DFT results

Q: What does r²SCAN give for a PbTe2(001) slab (space group Pnnm) (film 4.7 angstroms in thickness)?
A: The ionization energy is 4.83 eV.

Q: What does r²SCAN give for SrAuSbSe3 (space group P21/m)?
A: The lattice constant a is 8.325 Å, the lattice constant b is 4.037 Å and the lattice constant c is 9.892 Å.

Task: estimate the r2SCAN+SOC result for Ta10IrPd (space group P-1).
Answer: density of states within about 0.4 eV of the Fermi level 0.658 states/eV per atom and energy of mixing from Ta5Pd and Ta5Ir in the C2/m structure -2.949 meV/atom

Q: What does r²SCAN give for scandium at the zirconium position in Zr2VFe3 (space group R-3m) (site fraction 1/8) (remark: doubtful)?
A: The lattice constant a is 5.097 Å, the lattice constant c is 12.27 Å, the mean distance from the doped site to its 16 nearest neighbours is 3.002 Å and the change in volume per atom is -0.183 %.

Q: What does PBEsol give for the (100) surface of ScAl2Si (space group I-4m2) (9.7 Å film)?
A: The work function is 3.92 eV.

Q: What does N12 give for PdZn5 (space group Cmmm) (remark: doubtful: it includes the strain energy of another functional's geometry)?
A: The formation energy is -0.23 eV per atom.

Task: estimate the PBEsol result for the (11-20) surface of CuSnSb (space group P3m1) (6.1 Å film).
Answer: mean distance to the nearest neighbour 2.587 Å, distance between the film's outermost nuclei 4.977 Å and shortest distance between two atoms 2.472 Å

Task: estimate the PBEsol result for a neutral Se-on-S antisite (site 2 of 2) in a sheet of Pt3TeS4Se (36-atom cell) (remark: doubtful).
Answer: electron affinity 3.97 eV

Q: What does PBEsol give for cobalt at the platinum position in Rh7Pt (space group Fm-3m) (site fraction 1/4) (remark: doubtful)?
A: The net spin moment of the cell is 1.66 μB.

Task: estimate the HSE06 result for arsenic at the selenium position in PdSiS2Se (space group C2/m) (site fraction 1/6).
Answer: calculated widest gap near the Fermi level 1.064 eV, calculated gap between filled and empty levels 1.064 eV, net spin moment of the cell 1 μB and largest spin moment on one atom 0.168 μB

Task: estimate the HSE06 result for a neutral N interstitial in PdZn3 (space group C2/m) (32-atom cell).
Answer: density of states within about 0.4 eV of the Fermi level 0.223 states/eV per atom

Task: estimate the AM05 result for a SrCaGe(10-10) slab (space group P-62m) (film 6.9 angstroms in thickness).
Answer: calculated band gap 0.00 eV

Q: What does vdW-DF-C09 give for a ZrNiSi(001) slab (space group I4/mmm) (film 19.4 angstroms in thickness)?
A: The density of states within about 0.2 eV of the Fermi level is 0.684 states/eV per atom.

Task: estimate the HSE06 result for a Ti5NbIr6(010) slab (space group Immm) (film 10.5 angstroms in thickness).
Answer: work function 4.29 eV

Q: What does PBEsol give for SrPdGa4 (space group Cmcm)?
A: The transverse speed of sound in a polycrystal is 2.278 km/s and the elastic Debye temperature is 282.6 K.

Q: What does SevenNet-l3i5 (machine-learned potential) give for Au2AgZn4 (space group R-3m)?
A: The volume is 17.5 Å³ per atom.